First-principles data

Ti6CoNi (P-6m2); DFT (PBEsol); density of states within about 0.2 eV of the Fermi level 1.408 states/eV per atom
Cd4SnS2Te3 (No. 107), cell parameters taken from SnGe4S2Te3; DFT (PBEsol); density of states within about 0.2 eV of the Fermi level 0.212 states/eV per atom
Ni2ZrSc3 (No. 123), cell parameters taken from Sc3ZrPd2; HSE06 hybrid DFT; density of states within about 0.2 eV of the Fermi level 0.741 states/eV per atom
Sn2InAu3 (No. 99); SCAN+rVV10; density of states within about 0.2 eV of the Fermi level 0.449 states/eV per atom
VFeSc2O6 (No. 146); vdW-DF-C09; density of states within about 0.2 eV of the Fermi level 1.055 states/eV per atom; spin polarisation near the Fermi level -1.50 %; largest spin moment on one atom 3.526 μB
Ta3B4 (No. 71), shear strain of +4.5% between the [100] and [001] directions; DFT (PBEsol); density of states within about 0.2 eV of the Fermi level 0.254 states/eV per atom; energy relative to the unstrained cell 13.77 meV/atom; shear stress 9.539 GPa
Ru4NiGe5 (C2/m); LDA (VWN); density of states within about 0.2 eV of the Fermi level 0.634 states/eV per atom
Ni2Cu4Al (R3m), -1.6% biaxial strain in the (0001) plane; HSE03; density of states within about 0.2 eV of the Fermi level 0.301 states/eV per atom; largest spin moment on one atom 1.069 μB
AlAu6 (No. 148); r2SCAN+D3(BJ); density of states within about 0.2 eV of the Fermi level 0.298 states/eV per atom
GaRu2La2Si (No. 99), cell parameters taken from La2Ru2SnSi; DFT (PBEsol); density of states within about 0.2 eV of the Fermi level 0.834 states/eV per atom
Ni3Sb (P63/mmc), at 10 GPa; MS1; density of states within about 0.2 eV of the Fermi level 0.675 states/eV per atom
ZnSbAs (No. 156), -4.5% equibiaxial strain in (0001); optPBE-vdW; density of states within about 0.2 eV of the Fermi level 0.363 states/eV per atom; mean Fermi velocity 9.493 10⁵ m/s; energy relative to the unstrained cell 27.73 meV/atom; mean in-plane stress, positive in tension -4.486 GPa
L12 Pt3Ag (Pm-3m), +0.75% uniaxial strain along [111]; M11-L (remark: doubtful: the k-mesh, or the interpolation on it, may be too coarse); density of states within about 0.2 eV of the Fermi level 0.816 states/eV per atom
FeTlSe2 (No. 12); HSE03 (remark: not the ground state; doubtful: this method may have relaxed the cell to another structure than the given one); density of states within about 0.2 eV of the Fermi level 0.290 states/eV per atom
ordered Ge0.5Sn0.5STe (No. 164); HSE06+D3(BJ); density of states within about 0.2 eV of the Fermi level 0.248 states/eV per atom
CuAu2In2 (P-3m1); v2-sregTM; density of states within about 0.2 eV of the Fermi level 0.237 states/eV per atom